{"compound": "Mg₃ZnSr₃Si₂", "space_group": "P6̄2m, no. 189", "method": "GGA-PBEsol", "density of electronic states g(E) within roughly 0.2 eV on either side of the Fermi level [states/eV per atom]": 0.771, "Voigt–Reuss–Hill shear modulus [GPa]": 25.32, "Young's modulus (Voigt–Reuss–Hill average) [GPa]": 63.20, "elastic modulus C11 [GPa]": 68.42, "elastic modulus C12 [GPa]": 26.08, "elastic modulus C13 [GPa]": 30.84}